Relaxed structures from a DFT study of Mo on Al's site near the interface of amorphous Al2O3 on monolayer MoS2

They can include metastable forms and reference structures, such as a clean host or a free molecule. Learned potentials proposed many of the starting structures, and made any amorphous part.

A periodic cell (Al59H8Mo17O94S32, net moment 1 μB), relaxed in HSE06+D3(BJ):
210
Lattice="12.6898 0 0 0 10.9897 0 0 0 19.6064" pbc="T T T"
S 3.685 1.646 1.596
S 6.855 1.645 1.599
S 10.021 1.647 1.612
S 2.088 4.393 1.61
S 5.271 4.387 1.597
S 8.441 4.391 1.601
S 11.613 4.393 1.602
S 0.508 7.135 1.585
S 3.693 7.126 1.587
S 6.857 7.135 1.605
S 10.018 7.143 1.602
S 2.098 9.881 1.599
S 5.279 9.885 1.597
S 8.437 9.884 1.604
S 11.582 9.883 1.617
S 0.485 1.657 1.664
Mo 2.101 0.731 3.132
Mo 5.269 0.727 3.131
Mo 8.43 0.725 3.136
Mo 3.681 3.477 3.132
Mo 6.854 3.476 3.136
Mo 10.025 3.488 3.142
Mo 2.097 6.228 3.125
Mo 5.269 6.213 3.133
Mo 8.438 6.218 3.136
Mo 11.613 6.227 3.126
Mo 0.491 8.959 3.122
Mo 3.696 8.953 3.118
Mo 6.857 8.968 3.139
Mo 10.015 8.97 3.147
Mo 11.595 0.717 3.153
Mo 0.502 3.498 3.161
S 2.093 9.861 4.619
S 0.508 1.643 4.676
S 3.684 1.641 4.657
S 6.849 1.644 4.67
S 10.016 1.652 4.665
S 2.105 4.41 4.67
S 5.267 4.385 4.668
S 8.438 4.391 4.676
S 11.608 4.421 4.667
S 0.512 7.137 4.659
S 3.686 7.134 4.661
S 6.852 7.135 4.67
S 10.029 7.136 4.664
S 5.264 9.883 4.664
S 8.433 9.886 4.68
S 11.612 9.874 4.676
H 1.748 10.732 6.591
H 8.478 7.107 6.717
H 9.053 1.118 6.809
H 3.088 2.291 7.128
O 2.24 2.587 7.493
O 11.28 3.345 7.454
O 2.095 10.89 7.478
O 9.29 1.121 7.744
O 11.666 6.405 7.718
O 8.598 6.978 7.666
O 5.074 2.126 7.762
O 0.69 8.778 7.783
O 10.549 9.06 7.762
O 12.243 0.599 7.972
O 6.672 4.785 7.985
Al 10.948 1.831 8.119
O 3.936 4.88 8.067
O 1.069 5.205 8.076
Al 12.007 4.705 8.199
Al 0.75 7.013 8.245
Al 10.307 7.436 8.231
O 2.707 7.485 8.18
Al 12.004 9.798 8.242
Al 5.363 3.749 8.348
Al 2.407 9.261 8.322
O 6.711 10.594 8.306
Al 5.192 0.555 8.426
Al 1.29 1.263 8.41
Al 2.347 4.098 8.467
Al 7.156 6.311 8.527
O 5.682 7.414 8.484
O 4.227 9.985 8.565
Al 4.084 6.547 8.691
Al 8.143 0.432 8.977
Al 5.767 9.065 9.233
O 0.617 2.623 9.399
O 2.436 0.959 9.813
O 10.619 1.938 9.922
O 11.659 4.592 9.944
O 10.232 7.042 9.924
O 7.517 1.783 9.976
O 0.273 7.229 9.957
O 12.094 9.867 10.034
O 2.8 3.803 10.145
O 2.139 9.447 10.099
O 9.335 10.788 10.144
O 5.07 0.673 10.238
O 5.333 3.598 10.163
O 7.608 6.416 10.215
O 3.897 6.272 10.482
O 7.004 9.284 10.508
Al 3.505 10.628 10.479
Al 1.941 2.402 10.733
Al 12.011 2.953 10.72
Al 11.145 0.133 10.813
Al 11.677 6.188 10.769
O 4.646 8.803 10.761
Al 5.972 2.084 10.855
Al 0.613 8.74 10.875
Al 4.081 4.59 11.142
Mo 9.05 2.545 11.178
O 8.058 4.032 11.319
Al 9.084 6.987 11.312
O 12.486 1.136 11.44
Al 8.393 9.966 11.385
Al 6.989 5.407 11.508
Al 3.496 7.661 11.557
O 0.697 3.263 11.858
Al 5.817 9.823 11.864
O 9.321 8.624 11.976
O 10.749 3.18 12.148
O 0.142 5.788 12.148
O 10.382 6.014 12.096
O 1.849 7.977 12.116
O 7.184 0.003 12.251
O 2.646 1.79 12.326
O 5.527 4.899 12.319
O 12.148 8.49 12.334
O 4.089 10.502 12.267
O 10.452 10.803 12.476
O 5.907 2.315 12.613
O 2.948 4.521 12.635
O 7.873 6.438 12.632
Al 0.735 1.659 12.889
O 8.777 1.84 12.935
Al 1.011 4.534 13.072
Al 10.716 4.661 13.118
Al 0.537 7.22 13.113
O 4.059 7.183 13.233
Al 10.679 9.106 13.167
O 6.268 8.863 13.29
Al 3.15 0.064 13.607
Al 10.331 1.197 13.581
Al 7.082 1.271 13.608
O 1.377 0.123 13.688
Al 3.122 2.842 13.733
Al 5.915 3.842 13.824
Al 3.388 5.702 14.014
O 11.996 1.593 14.09
O 1.415 3.011 14.216
O 1.569 5.906 14.212
Al 8.069 5.868 14.226
Al 4.844 8.424 14.222
O 12.09 4.437 14.261
O 9.388 4.679 14.29
O 9.459 8.634 14.544
O 3.738 1.388 14.637
O 4.249 4.005 14.587
O 12.192 7.277 14.626
O 6.905 2.678 14.787
O 6.554 5.27 14.779
Al 7.374 9.246 14.83
O 3.602 9.636 14.751
O 11.626 9.857 14.794
O 6.817 10.981 14.851
Al 0.233 0.043 15.013
O 9.672 0.585 15.073
Al 12.541 2.913 15.373
Al 12.685 5.74 15.597
O 5.929 8.381 15.593
O 3.737 6.132 15.723
O 8.362 6.657 15.797
Al 9.992 7.298 15.858
Al 10.012 9.932 15.939
Al 9.795 4.426 16.033
Al 12.527 8.438 15.969
O 1.104 9.69 16.038
O 0.47 1.359 16.225
O 10.73 2.926 16.19
O 10.888 5.797 16.267
Al 2.836 9.661 16.343
Al 4.041 1.502 16.379
O 8.232 9.743 16.405
O 0.546 4.219 16.499
Al 4.183 4.537 16.5
Al 9.779 1.497 16.583
Al 6.941 2.829 16.583
Al 6.963 5.555 16.635
Al 7.01 0.114 16.68
O 0.915 7.052 16.66
O 3.236 3.016 16.781
O 8.238 4.22 16.826
O 10.9 8.489 16.753
O 5.69 1.416 16.889
O 5.787 4.158 17.009
Al 2.624 6.762 16.982
O 2.955 0.269 17.136
O 8.114 1.529 17.113
O 10.569 0.116 17.322
Al 5.473 8.184 17.26
O 3.558 8.3 17.252
Al 1.866 3.83 17.562
Al 1.32 0.851 17.655
O 6.176 6.709 17.682
O 2.864 5.24 17.84
O 5.949 9.867 17.772
H 11.306 10.939 17.938
O 0.288 10.81 18.547
O 1.44 2.423 18.559
H 5.58 10.247 18.575
H 0.511 10.29 19.316
H 0.982 2.393 19.419

A periodic cell (Al119H16Mo33O188S64, charge +3), relaxed in HSE06+D3(BJ):
420
Lattice="12.6898 10.9897 0 -12.6898 10.9897 0 0 0 19.6064" pbc="T T T"
S -4.395 4.505 1.545
S -1.216 4.507 1.541
S 5.129 4.499 1.542
S 3.551 7.242 1.538
S 6.715 7.248 1.548
S -2.816 7.258 1.549
S 0.369 7.254 1.534
S 5.136 9.998 1.545
S 8.298 9.997 1.547
S -9.141 12.745 1.547
S -5.974 12.744 1.545
S 6.711 12.749 1.546
S -4.386 15.491 1.545
S -2.809 18.247 1.546
S 0.375 18.24 1.538
S 0.342 1.765 1.613
S 1.946 4.501 1.556
S -5.98 7.248 1.561
S -10.719 9.991 1.567
S -7.554 9.99 1.556
S -4.395 9.993 1.557
S -1.245 9.999 1.569
S 1.965 9.998 1.562
S 11.445 9.998 1.563
S -2.804 12.745 1.563
S 9.882 12.746 1.552
S 0.347 12.76 1.618
S 3.545 12.752 1.553
S -1.209 15.493 1.553
S 1.947 15.489 1.578
S 5.124 15.492 1.553
S 3.551 18.23 1.551
Mo -2.804 3.599 3.083
Mo 0.36 3.607 3.109
Mo 3.543 3.587 3.084
Mo -4.392 6.33 3.088
Mo -1.217 6.34 3.072
Mo 1.958 6.34 3.076
Mo 5.128 6.326 3.084
Mo -9.135 9.068 3.091
Mo -5.973 9.08 3.101
Mo -2.813 9.082 3.102
Mo 0.356 9.076 3.082
Mo 3.556 9.069 3.079
Mo 6.717 9.082 3.086
Mo 9.877 9.085 3.096
Mo -10.729 11.836 3.089
Mo -7.559 11.829 3.085
Mo -4.398 11.826 3.089
Mo -1.228 11.82 3.112
Mo 1.963 11.837 3.095
Mo 5.128 11.829 3.085
Mo 8.292 11.828 3.083
Mo 11.458 11.821 3.104
Mo -5.975 14.575 3.084
Mo -2.803 14.589 3.093
Mo 0.363 14.595 3.127
Mo 3.543 14.576 3.1
Mo 6.713 14.577 3.089
Mo -4.391 17.32 3.081
Mo -1.214 17.331 3.076
Mo 1.958 17.33 3.09
Mo 5.128 17.316 3.098
Mo 0.354 20.067 3.081
S 0.367 1.761 4.634
S -4.388 4.5 4.628
S -1.228 4.534 4.615
S 1.961 4.519 4.626
S 5.128 4.496 4.623
S -5.974 7.244 4.636
S -2.799 7.244 4.622
S 0.37 7.247 4.615
S 3.544 7.243 4.621
S 6.713 7.247 4.622
S -10.742 9.985 4.589
S -7.562 10.001 4.631
S -4.394 9.999 4.641
S -1.218 9.985 4.64
S 1.956 9.979 4.587
S 5.13 9.995 4.622
S 8.294 10.001 4.632
S 11.468 9.991 4.634
S -9.139 12.744 4.613
S -5.98 12.748 4.626
S 0.369 12.743 4.647
S 3.552 12.739 4.624
S 6.711 12.744 4.626
S -2.815 12.752 4.621
S 9.875 12.757 4.614
S -4.393 15.494 4.627
S -1.228 15.53 4.623
S 1.964 15.509 4.643
S 5.132 15.485 4.635
S -2.801 18.239 4.615
S 0.368 18.244 4.621
S 3.543 18.234 4.635
H -10.701 10.661 6.617
H 1.922 10.674 6.603
H -4.261 18.064 6.691
H -4.302 7.014 6.802
H -3.528 12.117 6.814
H 8.915 12.632 6.941
H -9.484 13.311 7.226
O -1.246 3.463 7.303
O -1.336 14.478 7.329
O 2.282 2.626 7.37
H 3.162 13.277 7.363
O 2.208 13.62 7.418
O -10.399 10.918 7.498
O 2.149 10.916 7.511
O -4.125 17.964 7.641
O -1.003 6.505 7.746
O -4.119 6.887 7.74
O -3.281 12.261 7.734
O -0.99 17.544 7.683
O -2.068 20.141 7.679
O -0.329 0.647 7.824
O -2.153 9.112 7.817
O 9.381 12.536 7.771
O -7.754 13.064 7.805
O 4.706 13.073 7.784
O 0.734 8.855 7.907
O 0.801 19.88 7.883
Al -1.546 1.964 8.038
O -0.492 11.635 7.983
O -6 15.649 8.002
O 6.704 15.576 8
O 3.977 15.867 8.014
O 1.106 16.31 7.996
O 3.897 4.823 8.057
O 1.111 5.312 8.072
Al -1.664 13.008 8.091
Al -0.65 15.848 8.105
Al -0.635 4.794 8.176
Al -2.413 7.472 8.242
Al -2.395 18.539 8.154
Al -0.629 20.87 8.236
Al 1.335 1.326 8.266
Al 0.768 7.091 8.32
Al -0.685 9.837 8.294
O -5.798 11.005 8.288
Al 1.227 12.321 8.284
Al -7.381 14.68 8.341
Al 2.366 15.16 8.315
Al 0.813 18.118 8.281
O 2.751 18.538 8.323
O 2.728 7.572 8.359
O 4.511 9.948 8.421
Al 5.322 14.621 8.374
Al 2.264 4.064 8.452
Al 7.138 6.217 8.496
O 5.611 7.227 8.493
Al -10.138 9.359 8.489
Al 2.485 9.374 8.484
O -8.25 9.828 8.514
Al -7.462 11.478 8.461
Al -5.509 6.085 8.623
O -6.975 7.211 8.621
Al 4 6.443 8.734
Al 5.171 11.643 8.677
Al 4.06 17.471 8.751
Al -4.397 11.642 8.988
O 6.84 12.098 9.117
O 0.596 2.766 9.245
Al 5.51 8.789 9.337
O 0.413 13.657 9.299
Al -7.066 8.807 9.415
Al 8.59 12.395 9.391
O -10.316 12.1 9.703
O 2.262 12.08 9.712
O -1.941 1.904 9.783
O -2.37 13.411 9.813
O -1.007 15.77 9.85
O -2.53 18.161 9.849
O -1.059 4.675 9.905
O -2.524 7.099 9.933
O 0.274 7.217 10.041
O 2.721 14.846 10.018
O 0.288 18.289 9.99
O -0.599 20.932 10.031
O 2.764 3.804 10.129
O -0.567 9.829 10.101
O 6.866 9.386 10.232
O -3.301 10.923 10.233
O 9.336 10.977 10.162
O -4.992 12.921 10.213
O 5.307 14.423 10.175
O -7.34 14.537 10.178
O -5.122 17.363 10.206
O -5.048 6.144 10.332
O 2.166 9.636 10.264
O -10.473 9.654 10.272
O -7.694 11.678 10.296
O 3.875 6.169 10.523
O -5.735 9.333 10.468
O 4.842 11.597 10.471
O 3.79 17.163 10.5
Al 1.795 13.528 10.59
O 8.043 13.539 10.645
Al -0.764 14.121 10.601
Al 1.76 2.478 10.65
Al -0.825 3.028 10.688
Al -1.092 17.347 10.707
Al -1.104 6.242 10.766
Al 11.108 11.241 10.77
Al 6.224 12.93 10.833
O -7.971 8.55 10.944
O 4.654 8.596 10.866
Al 0.658 8.716 10.947
Al -9.418 11.125 10.858
Al 3.151 11.12 10.921
Al -6.744 13.039 10.9
Al 0.618 19.82 10.899
Al -1.594 10.91 10.955
Al 4.055 4.499 11.14
Al 8.223 10.067 11.11
Al 4.07 15.469 11.085
Al -3.7 18.111 11.238
Al -3.687 7.016 11.338
Mo -3.573 13.78 11.262
O -0.156 1.188 11.375
Al -4.355 9.995 11.354
O -0.566 12.255 11.403
Al 3.492 7.54 11.624
O -4.652 15.082 11.564
Al -5.813 16.541 11.579
Al 3.462 18.513 11.63
Al 5.654 9.93 11.745
O 0.629 3.289 11.837
Al -5.81 5.551 11.795
O 0.61 14.236 11.782
O -3.405 8.669 11.916
O 9.148 8.774 11.854
Al -6.932 9.739 11.9
O -2.033 14.587 11.916
O 7.054 11.131 12.015
O -2.396 17.223 12.046
O -2.073 3.395 12.068
O -2.393 6.108 12.117
O 1.836 7.853 12.139
O 2.543 12.632 12.085
O -10.037 12.666 12.127
Al 8.872 14.067 12.072
O 1.809 18.902 12.126
O -0.086 16.676 12.233
O 5.508 4.832 12.339
O -0.068 5.673 12.293
O -5.542 11 12.285
O 5.344 15.944 12.304
O -0.593 19.404 12.3
O -0.537 8.41 12.394
O 3.937 10.364 12.399
O -8.582 10.478 12.364
O 10.595 10.775 12.485
O 2.969 4.389 12.643
O -2.198 10.617 12.595
O 5.862 13.251 12.598
O 2.898 15.323 12.579
O -4.878 17.533 12.646
O -3.657 12.812 12.743
O -6.883 13.233 12.653
O 7.721 15.242 12.693
O -4.892 6.713 12.753
Al 0.646 12.588 12.801
Al 0.722 1.597 12.861
Al -2.104 20.06 13.04
Al 1.042 4.436 13.127
Al -1.722 4.831 13.11
Al 1.014 15.42 13.072
Al -1.742 15.983 13.081
Al 0.499 18.146 13.101
Al 0.532 7.123 13.168
Al -2.062 8.927 13.198
O 6.247 8.954 13.163
O 8.81 12.749 13.202
O 4.095 7.077 13.269
O -6.447 8.833 13.33
O 4.012 18.06 13.312
O 1.317 11.006 13.605
Al 7.073 12.219 13.598
Al -9.501 13.683 13.648
Al 3.165 13.666 13.591
O -11.28 11.028 13.659
Al -2.326 11.946 13.677
Al 10.323 12.014 13.676
Al -5.897 12.072 13.712
Al 6.073 14.768 13.682
Al -9.529 10.809 13.773
Al 3.078 10.793 13.808
Al -6.746 14.76 13.837
Al 3.431 5.588 14.033
O -0.725 12.529 14.047
Al 3.403 16.518 13.993
O -0.684 1.526 14.076
O 1.482 2.855 14.145
Al -4.582 5.65 14.127
Al 4.921 8.375 14.144
O 1.43 13.831 14.086
O 1.582 16.812 14.121
O 1.621 5.847 14.171
O -3.151 15.754 14.196
Al -4.547 16.856 14.19
O -0.488 4.33 14.345
O -3.048 4.742 14.323
Al -7.807 8.26 14.266
O -0.546 15.317 14.26
O 9.466 8.525 14.458
O 4.299 14.831 14.469
O 4.287 3.87 14.58
O -3.235 8.532 14.568
O -8.918 12.239 14.616
O 3.652 12.241 14.621
O -0.544 18.123 14.614
O -0.504 7.151 14.688
Al 7.47 9.161 14.739
O -6.027 16.142 14.73
O -9.057 9.453 14.837
O 6.915 10.886 14.783
O -5.747 13.522 14.754
O 6.846 13.568 14.807
O 6.534 16.197 14.804
O -1.007 20.722 14.836
Al -5.286 9.056 14.872
O 3.632 9.464 14.863
O -1.071 9.773 14.871
O -5.938 10.803 14.924
Al -12.429 10.927 14.999
Al 0.259 10.898 15.013
O -3.103 11.463 15.109
O 9.778 11.408 15.191
Al -0.119 13.799 15.347
Al -0.125 2.792 15.399
O 6.033 8.229 15.478
O -6.726 8.187 15.622
Al 0.047 16.62 15.621
Al 0.015 5.617 15.704
O 3.761 5.976 15.747
O -4.287 6.506 15.765
O 3.65 16.836 15.784
O -4.248 17.536 15.803
Al -2.605 18.15 15.809
Al -2.669 7.131 15.881
Al -2.828 15.319 15.946
Al -0.142 19.342 15.933
Al -2.805 4.318 16.048
Al -0.154 8.327 16.023
O 1.149 9.562 16.021
Al -2.684 9.8 15.993
Al 10.051 9.806 16.008
O 1.153 20.58 16.047
O -1.938 13.792 16.14
O 0.515 1.242 16.21
O -1.898 2.796 16.235
O 0.5 12.235 16.172
Al 4.384 15.286 16.248
O -1.729 16.651 16.295
O -1.725 5.678 16.404
Al -9.827 9.478 16.43
O -4.457 9.608 16.447
O 8.259 9.607 16.375
Al -8.627 12.359 16.382
Al 4.051 12.39 16.366
O 0.635 15.078 16.439
O 0.626 4.085 16.527
Al 4.232 4.402 16.517
Al 2.864 9.51 16.451
Al -5.644 5.453 16.613
Al 7.052 10.984 16.624
Al -2.913 12.396 16.608
Al -5.707 13.685 16.576
Al 6.994 13.7 16.568
Al -5.639 16.42 16.593
O 0.951 17.959 16.592
O 0.967 6.939 16.697
Al -5.678 10.956 16.738
Al 9.829 12.363 16.666
O -4.385 15.058 16.73
O -1.764 19.346 16.749
O 3.288 2.885 16.791
O -4.381 4.082 16.777
O -1.792 8.359 16.784
O 5.702 12.257 16.844
O 3.312 13.956 16.779
O -6.978 12.29 16.884
Al 2.68 6.619 17.02
O -6.833 15.03 16.97
O 5.872 15.022 17.036
O -9.691 11.116 17.149
O 2.965 11.158 17.148
O 8.136 12.391 17.118
Al 2.618 17.567 17.075
Al 5.561 8.048 17.162
O -4.572 12.39 17.157
Al -7.169 8.013 17.3
O -9.088 8.11 17.292
O 3.624 8.148 17.293
O -2.122 11.01 17.335
O 10.56 10.967 17.456
Al 1.932 3.692 17.594
O 6.244 6.579 17.625
Al -11.337 11.7 17.638
Al 1.329 11.767 17.631
Al 1.934 14.775 17.578
O -6.407 6.575 17.728
O 5.973 9.736 17.682
O -6.746 9.728 17.796
O 2.928 5.101 17.885
H -1.356 10.855 17.923
H 11.331 10.809 18.03
O 2.622 16.227 18.143
H 5.52 10.144 18.425
O 0.284 10.722 18.498
O 1.472 13.324 18.521
O 1.496 2.271 18.561
H -7.165 10.112 18.573
O 0.322 21.689 18.567
H 0.503 10.23 19.287
H 0.595 21.09 19.258
H 0.952 2.257 19.37
H 0.965 13.331 19.352
